DFT results

* Pd1 Pt1 Sc1 Zr1, (110) slab, ca. 9 Å thick, outermost palladium exchanged for copper: DFT (r2SCAN) work function Φ 3.6 eV
* beta-bismuth(I) iodide, substitutional selenium impurity at the iodine site (site 2 of 2), 1 out of 12: SevenNet-0 (machine-learned potential) (remark: doubtful: it includes the strain energy of another functional's geometry) substitutional energy 0.5 eV
* Br2 Ca3 Cu2 O4 in I4/mmm, two-dimensional crystal, 1 monolayer: PBEsol+DMFT largest lasting magnetic moment of any d shell in the paramagnetic regime 0.471 μB, maximum equal-time d-shell moment 0.858 μB, ratio of the quasiparticle effective mass to the band mass 4.368
* Rh4 Sb3 Sr2 Y1 in P-4m2, neutral strontium-on-rhodium antisite defect (site 3 of 3), 30 atoms per supercell, pure elements as reference: MS-PBEl (remark: doubtful: it includes the strain energy of another functional's geometry) energy of formation 3.2 eV
* Al1 O4 W1 in Cmmm: vdW-DF-cx electronic DOS in a window of about ±0.4 eV centered on the Fermi energy 0.204 states/eV per atom
* TaW6 in R-3, (10-10) surface, 6.8 Å film: DFT (r2SCAN) mean distance to the closest neighbouring atom 2.643 Å, extent of the slab's atomic coordinates along the surface normal 5.874 Å, closest atom–atom distance 2.536 Å
* Hf2 In1 Pt2 Sb1 in I-42d, (110) facet, film thickness 4.5 Å: DFT (r2SCAN) (remark: doubtful: the gap is so narrow that the bands may be crossed or inverted) theoretical smallest direct gap 0.125 eV
* ZnP2O4H4 in Pmma, neutral H vacancy (site 1 of 2), 44-atom cell: r2SCAN+D3(BJ)-ATM net spin magnetisation per cell 1 μB, max. atomic spin moment ms 0.109 μB
* Zr8Sn in I4/mmm, (110) surface, 20.4 Å film: DFT (LDA) (remark: doubtful: it includes the strain energy of another functional's geometry) surface formation energy 1.9 J/m²
* BeCdSe2 in Pmn21, B substituting for Be, 1 in 8: r2SCAN-L (remark: doubtful: it includes the strain energy of another functional's geometry) substitutional energy 3.7 eV
* Mg1 Y2 in Cmcm: hybrid DFT (HSE06) electronic DOS in a window of about ±0.2 eV centered on the Fermi energy 0.899 states/eV per atom
* Li1 Y1 in Cmmm: r2SCAN-L (remark: doubtful: it includes the strain energy of another functional's geometry) mixing energy relative to Li and Y in the P63/mmc structure 119.1 meV per atom
* Co4 Ni1 Pd1 in P-6m2: hybrid DFT (HSE06) net magnetization 1.5 Bohr magnetons per atom
* Sc8 Ta1 in I4/mmm: HSE12s electronic DOS in a window of about ±0.4 eV centered on the Fermi energy 1.036 states/eV per atom
* Se5 Sr4 Y1 in I4/m, neutral selenium monovacancy (next to 4 Sr and 2 Y), 30 atoms per supercell, pure elements as reference: DFT (r2SCAN) energy of formation 5.0 eV
* Cu1 Ni2 Ru1 in P4/mmm, (110) facet, film thickness 7.3 Å: DFT (r2SCAN) (remark: doubtful) electronic DOS in a window of about ±0.2 eV centered on the Fermi energy 1.292 states/eV per atom
* Cd7ZnS7Te in R3m, neutral S interstitial, 48-atom cell: DFT (r2SCAN) (remark: doubtful: the cell, or its vacuum, may be too small for this result) largest atomic shift in the host crystal 1.595 Å
* Ba2AuCu in Amm2, (110) surface, 9.7 Å film: r2SCAN+D3(BJ)-ATM theoretical electronic band gap 0.0 eV
* TiPtTe4 in P-3m1, Al substituting for Pt, 1 in 4: rVV10 electronic DOS in a window of about ±0.4 eV centered on the Fermi energy 0.550 states/eV per atom
* Fe4OF7 in Imm2, Ru substituting for Fe (site 1 of 3), 1 in 12: DFT (PBEsol) (remark: doubtful: the moment doesn't fit the electron count, so bands are partly filled on this k-mesh) net spin magnetisation per cell 3.106 μB, max. atomic spin moment ms 3.583 μB
* Hf1 Se6 Sn2 in P-3m1, neutral selenium monovacancy (site 1 of 3), 36-atom host supercell: r2SCAN+D3(BJ) mean outward displacement of first-shell atoms from the defect site 0.077 Å, largest atomic shift in the host crystal 0.077 Å
* Bi2 Mn1 O6 Zn1 in R3, substitutional mercury impurity at the zinc site, 1 out of 4: r2SCAN+rVV10 net spin magnetisation per cell 12 μB, max. atomic spin moment ms 2.604 μB
* As1 Bi1 O5 Sr1 in P-1: hybrid DFT (HSE06) theoretical largest gap near EF 4.593 eV, theoretical gap between the highest occupied and lowest unoccupied levels 4.593 eV
* AlSCl in P21/m, neutral Cl interstitial, 48-atom cell: r2SCAN+D3(BJ) largest atomic shift in the host crystal 0.991 Å